crystal  symmetry  system  theory  remark  result
disilicon dinitride oxide (Si2N2O)  -  PKA on the N sublattice, sinoite structure, c < b < a, PKA bonded to 3 Si, 200-atom supercell, 0 K, recoil away from a neighbor about 3° off their bond axis, 60° from the direction to a bonded neighbor, 14° from the c axis, impact parameter 1.1 Å with the N atom 2.5 Å ahead  r2SCAN molecular dynamics  this method missed its lab check in oxides; from the kinematics of one head-on collision with a free atom  kinematic threshold energy Eth of incident H ions for any lasting lattice damage 59.9 eV; kinematic threshold energy Eth of incident He ions for any lasting lattice damage 21.7 eV; kinematic threshold energy Eth of incident B ions for any lasting lattice damage 15.3 eV; kinematic threshold energy Eth of incident F ions for any lasting lattice damage 15.4 eV; kinematic threshold energy Eth of incident Ar ions for any lasting lattice damage 19.5 eV; kinematic threshold energy Eth of incident As ions for any lasting lattice damage 28.3 eV
a-InGaZnO4 cooled at a rate of 3 × 10¹² K/s  -  O atom (bonded to 3 In and 1 Ga; 3.30 Å from the defect) at an O vacancy holding one H (charge +1; as H on metal; the missing O was bonded to 1 In, 1 Ga and 1 Zn; nearest metals Zn at 1.8 Å, In at 2.0 Å, Ga at 2.5 Å, Ga at 3.3 Å and In at 3.7 Å)  HSE06 on r2SCAN geometries  such values missed their lab check; a learned potential made the glass  ¹⁷O quadrupolar coupling constant C_Q 3.42 MHz
α-Al2O3  R-3c  Ca on Al's site, charge 0, spin 1/2, about C1 symmetry, nucleus: Al with 6 O at 1.80 to 2.15 Å, 1.86 Å from the atom with the most spin  hybrid DFT (HSE06)  the isotropic part lacks core polarization  smallest-magnitude principal component of A(²⁷Al) -23.0 MHz; principal ²⁷Al hyperfine coupling of second-largest magnitude -24.4 MHz; largest-magnitude principal value of the ²⁷Al hyperfine tensor -24.9 MHz
amorphous HfO2 between TiN(001) electrodes  -  Ti atom (bonded to 5 N at 2.00 to 2.16 Å and 1 F at 2.17 Å; bonded to the added F; in the electrode's outer plane) at F on O's site (2.0 Å into the amorphous HfO2 from the electrode's outer plane) in a stack  DFT (r2SCAN)  one small model of the interface; the stack has a lower, rebuilt form  ground-state net Bader charge on the titanium atom 1.85 e
InP (F-43m) at a substitutional Cl doping level of 6.1×10²⁰ cm⁻³ (P-site dopant fraction x = 3.12%)  -  periodic array of neutral dopants, at the undoped r2SCAN+rVV10 lattice, site symmetry m, no spin-orbit coupling  TASK on r2SCAN geometries  not checked against measurements; the host is distorted throughout the cell  energy shift of the top of the valence band on doping, with the cores of the host atoms lined up -0.020 eV; unfolded spectral weight of the valence band maximum 79 %; VBM weight on Cl 1.5 %; shift of the conduction band minimum on doping, referenced to the host atomic cores 0.047 eV; band-unfolding weight of the CBM state 80 %; Cl character of the CBM 0.1 %
amorphous In-Zn oxide (In:Zn = 5:1)  -  Zn atom (neighbours O at 1.95, 2.03 and 2.06 Å; H at 1.67 Å; nearest metal In at 3.01 Å; 1.67 Å from the defect) at an O vacancy holding two H (charge +2; as one H on metal and a hydroxyl; the missing O was bonded to 2 In and 1 Zn; nearest metals Zn at 1.8 Å, In at 2.2 Å, In at 2.5 Å, In at 3.4 Å and In at 3.4 Å)  DFT (r2SCAN)  such values missed their lab check; a learned potential made the glass  ⁶⁷Zn NQCC (C_Q) 17.2 MHz; electric field gradient asymmetry parameter 0.41
Ir(111), with a quarter layer of O in fcc hollows (2×2)  -  I atom (bonded to Ti, and to Ir of the surface) of intact adsorbed TiI4, coverage 0.98 per nm²  r2SCAN ΔSCF on r2SCAN+rVV10 geometries  not checked against measurements; at best metastable, as a reacted form is lower; a bond of the surface opens  core-level I 3d5/2 binding-energy shift (relative to I bonded to Ti in gaseous titanium tetraiodide, after adding the adsorbate-free surface's work function) -1.67 eV; initial-state part of the I 3d5/2 shift (relative to I bonded to Ti in gaseous titanium tetraiodide, after adding the adsorbate-free surface's work function) 0.54 eV; final-state (screening) part of the I 3d5/2 shift (relative to I bonded to Ti in gaseous titanium tetraiodide, after adding the adsorbate-free surface's work function) -2.21 eV
beta-gallium(III) oxide  C2/m, monoclinic  F-Zn pair (F_O–Zn_Ga), charge +1, spin 1/2, on the Ga site with 4 O at a mean 1.84 Å and the O site with 3 Ga at a mean 1.91 Å, about C1 symmetry, nucleus: Ga with 4 O at 1.82 to 1.88 Å, 3.21 Å from the atom with the most spin  hybrid DFT (HSE06)  the isotropic part lacks core polarization  ⁶⁹Ga principal hyperfine coupling constant (smallest in magnitude) -28.7 MHz; ⁶⁹Ga A-tensor eigenvalue of intermediate magnitude -30.2 MHz; ⁶⁹Ga principal hyperfine coupling constant (largest in magnitude) -30.7 MHz
pristine monoclinic HfO2(-111)  -  O atom (in C11H10Co2O5; bonded to C, and to Hf of the surface; one of 2 alike) of the adsorbed product of the step CCTBA → CO* + C11H10Co2O5* (CCTBA dissociates at its Co-C bond), surface concentration Γ = 0.76 nm⁻²  HSE06 ΔSCF on r2SCAN+rVV10 geometries  its lab check passed, but had no case like this; the product may have lower forms; less sure, as electrons probably drifted into a level that the hole pulls down  BE(O 1s) relative to E_vac of the surface prior to adsorption (single-line experimental calibration) 538.88 eV; ΔEB(O 1s) relative to the substrate line 3.39 eV
a-InGaO (In:Ga = 1:2)  -  O atom (bonded to 1 In and 2 Ga; to 1 In and 3 Ga without the defect; 2.74 Å from the defect) at interstitial H (charge +1; as a hydroxyl; nearest metals Ga at 2.5 Å, In at 2.6 Å, Ga at 2.6 Å, In at 2.7 Å and In at 2.9 Å)  DFT (r2SCAN)  not checked against measurements; a learned potential made the glass; without the cell's charged background, about 0.2 eV higher per unit of positive charge; with the core hole its sign may differ  initial-state O 1s core-level shift (CLS) from the mean O binding energy in the defect-free film -0.14 eV; initial-state O 1s core-level binding energy shift relative to the same atom in the defect-free structure -0.05 eV
hexagonal lanthana  -  Sc dopant on a La site (Sc_La), charge +1, spin 1/2, about Cs symmetry, nucleus: O with 5 La at 2.74 to 2.80 Å and 6 O at 3.00 to 3.13 Å, with the most spin  PBEsol on HSE06 geometries  -  isotropic hyperfine interaction with the oxygen-17 nucleus -19.5 MHz; ¹⁷O dipolar hyperfine coupling T (A∥ = a_iso + 2T) -75.2 MHz; oxygen-17 quadrupole coupling constant (QCC) -9.19 MHz; spin density integrated over the atom's Voronoi cell 0.538 electrons
HfF4(100)  -  ligand transfer F* + Al(CH3)3 → CH3* + AlF(CH3)2, which hands CH3 to a top Hf atom (originally bonded to 6 F; already with 2 CH3 in place of as many F), 1.52 nm² cell  r2SCAN+rVV10  the saddle covers only part of the step; the saddle may be that of another motion  Bader charge of the reacting Hf atom at the transition state 2.50 e; Bader charge of the reacting F atom at the transition state -0.76 e; Bader charge of the reacting Al atom at the transition state 2.40 e; Bader charge of the reacting C atom at the transition state -0.38 e
Ti monomer at an A step (square microfacet) on Mg(0001)  -  -  r2SCAN+rVV10  the adatom is metastable, as it's lower once it enters or rearranges the surface  energy change for attachment to the step from the lower terrace, relative to the terrace site -0.843 eV
O2* → 2O* step on Rh(211) precovered with hexafluoroacetylacetonate (hfac) at 1.7 per nm²  -  1.78 nm² cell, hfac: hexafluoroacetylacetonate  harmonic transition-state theory on r2SCAN+rVV10//rev-vdW-DF2  the same calculation in rev-vdW-DF2 missed its lab check on clean surfaces' barriers; the layer has a lower arrangement that the search missed; the search may have missed a lower arrangement of the layer; any barrier to entering the layer is left out; the slab's lower magnetic state isn't used  log10 of the reactive sticking coefficient at 300 °C, neglecting site blocking by the layer 0.0
gas-phase dissociative electron attachment e⁻ + SbCl3(OMe2) → SbCl2(OMe2)⁻ (as loosely held pieces) + Cl  -  -  PBE0-D3(BJ)//ωB97X-D3(BJ)  not checked against measurements; a ground state's spin is unsure  thermodynamic threshold energy at 0 K 1.64 eV
cubic yttria  Ia-3, cubic  He interstitial (He_i), in the lowest-lying minimum on its diffusion path  hybrid DFT (HSE06)  not checked against measurements  relaxation volume in charge state 0 2.1 Å^3
Ru2Al3  I4/mmm  free-standing 1.86 nm thick (101) film, 31 atomic layers, both faces Al-terminated and cut 0.58 Å above the next Al layer, 300 K, current along [010], by projection on atomic spheres  DFT (r2SCAN)  -  layer-resolved ballistic conductance fraction (layer 13 from the top, Ru plane) 5.5 %; layer-resolved ballistic conductance fraction (layer 14 from the top, Ru plane) 6.3 %; layer-resolved ballistic conductance fraction (layer 15 from the top, Al plane) 0.7 %; layer-resolved ballistic conductance fraction (layer 16 from the top, Al plane) 0.3 %
H-terminated Si(100)-(2×1) (one H per dimer atom)  -  etch step (*Si)2(*SiH)SiBr + Br2(g) → (*Si)2SiBr2 + *SiHBr (Br2 breaking the Si-Si dimer bond), periodic slab with a lateral area of 1.18 nm²  transition-state theory on rev-vdW-DF2//r2SCAN+rVV10  r2SCAN+rVV10 missed its lab check on barriers; a lower path may exist; for an etchant aimed at that atom, though a free one may go elsewhere  common logarithm of the rate in s⁻¹ per empty site for crossing the barrier from the gas at 1 Torr and 25 °C 2.3; common logarithm of the rate in s⁻¹ per empty site for crossing the barrier from the gas at 1 Torr and 250 °C 2.2; common logarithm of the rate in s⁻¹ per empty site for crossing the barrier from the gas at 1 Torr and 600 °C 2.3; log10 k (k in s⁻¹, reaction from the adsorbed state, 25 °C) 6.2; log10 k (k in s⁻¹, reaction from the adsorbed state, 250 °C) 8.8; log10 k (k in s⁻¹, reaction from the adsorbed state, 600 °C) 10.2
OsAl  Pm-3m  Pt migration by the vacancy mechanism, on Os's site, paired with a vacancy of Os, rich limits set by the pure elements or spontaneous vacancies, ignoring other compounds  DFT (r2SCAN)  this method missed its lab check; an upper bound; diffusion in real samples may be far faster  activation energy of diffusion with equilibrium vacancies, Os-rich 4.36 eV; activation energy of diffusion with equilibrium vacancies, Al-rich 3.48 eV
a-GaZnO (Ga:Zn = 5:1)  -  H atom (neighbours Zn at 1.73 Å (which has 3 O), Ga at 1.81 Å (3 O); nearest O at 2.55 and 2.77 Å) at an O vacancy holding one H (charge 0; as H on metal; the missing O was bonded to 2 Ga and 1 Zn; nearest metals Ga at 1.6 Å, Ga at 1.9 Å, Zn at 2.3 Å, Ga at 3.0 Å and Ga at 3.3 Å)  HSE06 on r2SCAN geometries  a learned potential made the glass; this form is never the stable one in HSE06  s-orbital spin population in the atom's PAW sphere 0.068 electrons
ZrN(100), starting from the clean surface, with 7.2 N per nm² each exchanged for 2 O  -  lateral cell area of 0.84 nm²  RPBE//r2SCAN+rVV10  a rebuilt layer, which a real surface needn't reach  surface work function 3.26 eV; change in surface work function compared with the surface before modification 1.13 eV
hexagonal vanadium mononitride (VN)  P-6m2, hexagonal  Ge diffusion by exchange with a vacancy, N-site substitutional–vacancy pair, vacancy also on the N site  optB86b-vdW on r2SCAN geometries  not checked against measurements; a structure wasn't relaxed in its final electronic state; activation energies built on it missed their lab check  migration barrier within the (001) plane 3.57 eV; upper-bound activation energy for migration in three dimensions 4.61 eV; E_saddle,max (solute hops) − E_min (solute–vacancy pair) 2.30 eV
amorphous Nb2O5  -  one H2O molecule, at one cell's lowest site, centred 2.54 Å from the nearest atom of the undisturbed glass, closest contact H to O 1.55 Å, at rest  r2SCAN+rVV10  a learned potential made the glass; for the intact gas, which may also react with the glass  ω_harm of the guest (highest mode, fixed host) 3720 cm^-1; 2nd highest harmonic frequency of the guest (host atoms fixed) 2770 cm^-1; 3rd highest harmonic frequency of the guest (host atoms fixed) 1620 cm^-1; 4th highest harmonic eigenfrequency of the guest with the glass immobilised 920 cm^-1; 5th highest harmonic eigenfrequency of the guest with the glass immobilised 690 cm^-1; 6th highest harmonic eigenfrequency of the guest with the glass immobilised 410 cm^-1
cubic gallium(III) arsenide (GaAs)  F-43m, cubic  Ni_i at the Ga-terminated core of the 90° Shockley partial, Burgers vector 1/6⟨112⟩, line along ⟨110⟩, glide plane (111), core structure: glide set, with the double-period reconstruction, one defect per 16.0 Å of line  DFT (r2SCAN)  not checked against measurements; includes the potential of a charged line, which depends on the cell  Fermi level above the bulk VBM at which the defect at the core changes between charge states +2 and +1 0.50 eV; Fermi level above the bulk VBM at which the defect at the core changes between charge states +1 and 0 0.76 eV
Q³ α-cristobalite SiO2(101) surface (4.9 SiOH nm⁻²)  -  band of the Si-O stretch of OH bonded to Si (the higher in wavenumber of 2 such; one mode per cell) at the reacting site after the step O-H* + HfCp(NMe2)3 → O-Hf(C5H5)(NMe2)2* + HNMe2, lateral cell size 1.6 nm²  DFT-PBEsol  not checked against measurements; the product may have lower forms  integrated IR absorption intensity per cell, polarised along the surface normal 24 km/mol
4H-SiC  P63mc  vanadium (V, which isn't a vacancy) on Si's site next to a vacancy of C, on the hexagonal site of C and the hexagonal site of Si, net spin 2 μB at charge +1 and 1 μB at charge 0  hybrid DFT (HSE06)  the spin is unsure; the carrier changes its orbital on the way; from an extrapolated curve; such barriers missed their lab check, and real ones can be far lower  classical electron-capture energy barrier from the crossing of the configuration-coordinate curves, initial charge +1 0.63 eV
bare monoclinic ZrO2(-111)  -  F atom (bonded to 3 Zr of the surface) of reacted CF2 (split into CF (on O and Zr) and F (on Zr)), coverage 0.75 per nm²  HSE06 ΔSCF on r2SCAN+rVV10 geometries  its lab check passed, but had no case like this; other products may be lower  BE(F 1s) relative to E_vac of the surface prior to adsorption (single-line experimental calibration) 688.91 eV
ZrO2/SiO2 gate stack on Si(001)  -  Si atom (bonded to 1 H at 1.48 Å, 2 O at 1.62 to 1.63 Å and 1 Si at 2.38 Å; bonded to the added H; 0.2 Å into the amorphous SiO2 from the Si/SiO2 interface at the channel's upper face) at interstitial H (charge 0; spin moment 1 μB; 1.3 Å into the amorphous SiO2 from the Si/SiO2 interface at the channel's upper face) in a stack  r2SCAN ΔSCF on HSE06 geometries  atoms' shifts narrowly missed their lab check; one small model of the interface; the mean of any spin-split line; the frozen core made Si's shifts 12% too large in test molecules  Si 2p core-level shift (CLS) referenced to the same atom in the defect-free cell 0.30 eV
aqueous reduction reaction [TiOCl3(H2O)2]⁻ + H⁺ + e⁻ ⟶ [TiCl3(OH)(H2O)2]⁻  -  -  PBE0-D3(BJ)/SMD//B3LYP-D4 with no outer waters  the same calculation in ωB97M-V/SMD missed its lab check; the method's mean absolute error on like measurements is 0.38 V  standard redox potential (vs. SHE) -0.03 V
suspended 6-cation-layer-thick TiO2 membrane cut parallel to the (101) plane of anatase (I41/amd)  -  2×1 cell, bare, 2 Al on Ti sites and 1 O vacancy per 39 Å² cell, dopants in the outermost cation layer  r2SCAN on r2SCAN+rVV10 geometries  the same calculation in r2SCAN+rVV10 missed its lab check  E_seg (referenced to the film center, negative if favorable) -0.088 eV per Al
gas-phase dissociative ionization e⁻ + CrO2H(OiPr) → Cr(O)H(OiPr)⁺ + O + 2 e⁻  -  -  CCSD(T)//ωB97X-D3(BJ)  not checked against measurements; some of this molecule's thresholds have a large triples correction  thermodynamic threshold energy at 0 K 13.88 eV
aqueous half-reaction [Ru(NH3)4(H2O)2]⁴⁺ + e⁻ ⇌ [Ru(NH3)4(H2O)2]³⁺  -  -  ωB97M-V/SMD//B3LYP-D4 with no outer waters and a literature proton hydration energy  this method missed its lab check; the method's mean absolute error on like measurements is 0.49 V  standard redox potential (vs. SHE) 2.98 V